Simulation summary

amorphous InGaZnO4 surface with OH at an areal density of 6.9 nm⁻², C atom (in C6H15O3Si; bonded to 2 H, O and C; C-O 1.44 Å, C-C 1.52 Å) of the adsorbed product of the step O-H* + Si(OEt)4 → O-Si(OEt)3* + EtOH, 0.86 nm⁻² coverage by r2SCAN on r2SCAN+rVV10 geometries (remark: one small patch, and a learned potential made the glass; the surface is metastable, as it has a lower form; the product may have lower forms) -> Bader charge of C (ground state) 0.52 e, Bader charge of C (with the core hole, counting its charge) -0.56 e, adsorbate's gain of Bader electrons with the core hole (which overstates the charge transfer) 0.07
bare Ru(0001), Si atom (bonded to N and 3 C; one of 2 alike) of intact adsorbed SiMe3(NHSiMe3), coverage 0.99 per nm² by r2SCAN+rVV10 (remark: at best metastable, as a reacted form is lower) -> bond length Si-N 1.74 Å, shortest bond length Si-C 1.87 Å, longest bond length Si-C 1.88 Å, height above the adsorbate-free surface's top heavy atom 4.0 Å
[RuF5(OH)]³⁻ in aqueous solution, oct., spin mult. 2 by ωB97M-V/SMD//B3LYP-D4 with no outer waters -> intrinsic atomic orbital charge on Ru 1.49 e, mean intrinsic atomic orbital charge per F ligand -0.77 e, intrinsic atomic orbital charge on the hydroxide ligand -0.63 e, intrinsic atomic orbital charge on the most positive H 0.359 e, spin population on Ru 0.90
monoclinic gallium oxide, Mg-on-Ga substitution (MgGa), 6-fold O-coordinated Ga site, mean distance 2.00 Å, total magnetic moment 1 μB for q = 0 and 0 μB for q = -1 by hybrid DFT (HSE06) (remark: this level is far from its measurements) -> mass-weighted displacement ΔQ between the charge states (0/-1) 2.67 amu^½ Å, largest displacement of an atom between the charge states (0/-1) 0.21 Å
gas-phase reaction MoHBr5 → MoBr4 + HBr by PBE0-D3(BJ) (remark: not checked against measurements) -> reaction enthalpy at 298 K -101.9 kJ/mol, reaction entropy at 298 K and 1 bar 142 J/(mol K)
Ta(110) (clean surface), ordered monolayer of the carboxylic acid C5H10O2 (R-COOH → RCOO* + ½ H2, R = butyl) by optB88-vdW on rev-vdW-DF2 geometries (remark: not checked against measurements; a small difference, which magnifies errors; at one density or more, a carboxylate has bent over, and binds through its carbon too) -> reaction energy per added molecule (on going from 3.72 to 4.35 per nm², negative if favourable) -6.0 eV, reaction energy per added molecule (on going from 4.35 to 5.21 per nm², negative if favourable) -0.8 eV
gaseous Fe(allyl)⁺, triplet, cation of: (allyl)iron by ωB97X-D3(BJ) (remark: a ground state's spin is unsure) -> Hirshfeld charge on the Fe atom 0.66 e, Hirshfeld charge on the allyl ligand 0.34 e, Hirshfeld spin population on the Fe atom 2.44, Hirshfeld spin population on the allyl ligand -0.44
gallium arsenide (GaAs) (F-43m), C_As at the As core of the 90° Shockley partial dislocation, Burgers vector 1/6⟨112⟩, line along ⟨110⟩, glide plane (111), core structure: glide set, with the double-period reconstruction, one defect per 16.0 Å of line by DFT (r2SCAN) -> distance from C to its nearest atom (in the bulk, charge -1) 2.04 Å, Löwdin charge of C (in the bulk, charge -1) -0.75 e
hydrogen-passivated silicon (001) surface with 2×1 periodicity, reaction Ge2H6(g) + H* → GeH3* + GeH4(g) (exchange with a surface group; the molecule's Ge atom gives one of its own H atoms to the leaving group, and takes the surface's) at a surface Ge atom next to Ge, 2.36 nm² supercell by r2SCAN+rVV10 -> length of the new Ge-Ge bond in the product 2.42 Å, length of the new Ge-H bond in the product 1.53 Å
β-Ga2O3 (C2/m) with Ta on 2.5% of the Ga sites (9.5×10²⁰ cm⁻³), periodic array of neutral dopants, site beside 6 O, at the undoped r2SCAN lattice, no spin-orbit coupling by TASK on r2SCAN geometries (remark: not checked against measurements) -> Fermi level above the conduction band edge 0.945 eV
iodine incorporated at one Si lattice site 1.9 Å beneath the NbSi2(10-12) surface (Si-terminated) by BEEF-vdW on rescaled rev-vdW-DF2 geometries (remark: the same calculation in rev-vdW-DF2 missed its lab check on pure metals; metastable, as a structure with a displaced host atom lies over 1 eV lower) -> substitution energy (I taken from gaseous HI minus ½ H2, Si returned to solid Si) 2.73 eV, segregation energy (from the like site 4.1 Å deep, negative if this site is favored) -0.64 eV
amorphous Ga-Zn-O with Ga:Zn = 1:2, Ga atom (bonded to 4 O; 3.51 Å from the defect) at interstitial H (charge -1; as H on metal; nearest metals Zn at 1.7 Å, Zn at 1.7 Å, Zn at 2.6 Å, Ga at 2.6 Å and Zn at 3.4 Å) by DFT (r2SCAN) (remark: not checked against measurements; a learned potential made the glass; usually not the lowest form at this charge; without the cell's charged background, about 0.2 eV higher per unit of positive charge; with the core hole its sign may differ) -> initial-state Ga 1s binding-energy shift (relative to its element's mean in the defect-free film) -0.01 eV, initial-state Ga 1s binding-energy shift (relative to the same atom without the defect) -0.07 eV